DFT results

Mg₃BiAs₂P [P3m1], NSP calculation by r2SCAN+rVV10 → enthalpy of formation -0.55 eV atom⁻¹
CoPtGa₂O₆ [C2/c] by r2SCAN+U → net magnetic moment μ 0.00 μ_B/atom
MoCu₃ [P3] by DFT (r2SCAN) → net magnetic moment μ 0.00 μ_B/atom
Cu₃SiO₅ [I-42m] by DFT (r2SCAN) → maximum on-site magnetic moment 0.63 μ_B, Js 0.00 T, ferromagnetic stabilization energy relative to the lowest competing magnetic order -39 meV per magnetic atom
tau-MnAl, double counting: fixed, bands: pbesol, kelvin: 600 by PBEsol+DMFT at 600 K with a fixed double counting → smaller of the magnetic-ion shares of the valence and conduction band edge states in DMFT, taken as 0 when no gap exists or a wide band sets it 0.00 %
GaP₃N₆ [Pna2₁] by r2SCAN+rVV10 → calculated VBM–CBM gap 3.24 eV
AgGa₂As [P1] by r2SCAN+rVV10 → enthalpy of formation -0.19 eV atom⁻¹
Sr3Sn3N4 [C2], no spin by DFT (r2SCAN) → ρ_calc 5.15 g/cm^3, E_coh 3.91 eV atom⁻¹, Fermi-level density of states 0.016 per eV per atom